Calculated properties

We ran PBEsol + harmonic transition-state theory on rescaled r²SCAN geometries and vibrations on interstitial carbon diffusion in dititanium nitride (Ti2N) [P42/mnm] (parallel to [001], the direction of highest diffusivity, in 1 bar CH4 + 1 bar H2, treated as a dilute solid solution with no compound phases, at equilibrium C replaces one N and pushes it off its site) (remark: not checked against measurements; the lowest interstitial has a host atom off its site, which may take a high barrier to reach; in the undisturbed crystal it would dissolve less, bind to vacancies much more strongly and perhaps move faster; reaching this path from the most stable site may cost more; beyond the dilute limit, so only a formal value) and found that its log10 of the permeability in atoms/(m s) (100 °C) is 9.4, its log10 of the permeability in atoms/(m s) (400 °C) is 17.4 and its log10 of the permeability in atoms/(m s) (800 °C) is 21.4.

When the elementary step RuH2(PF3)3* + * → RuH2(PF3)2* + PF3* on Ru(0001) is calculated with RPBE//rev-vdW-DF2 (remark: an earlier saddle may be higher), the activation barrier from the adsorbed reactant is 0.18 eV.

We ran BEEF-vdW on rescaled rev-vdW-DF2 geometries on a layer of atomic N on the Si-terminated C54-TiSi2(111) surface (axes a < b < c, 4.4 N atoms/nm²) (remark: the same calculation in rev-vdW-DF2 missed its lab check on pure metals; the clean surface is partly reconstructed) and found that its mean adsorption energy per N atom (N taken from gaseous NH3 minus 3/2 H2, negative if exothermic) is -0.37 eV.

When an O atom (bonded to 2 In and 1 Ga at 1.81 to 2.07 Å) in amorphous ternary oxide containing indium and gallium in a mole ratio of 3 to 1 (pristine, quenched model 3) is calculated with HSE06 on r²SCAN geometries (remark: such values missed their lab check; a learned potential made the glass), the quadrupole coupling C_Q of ¹⁷O is 6.51 MHz.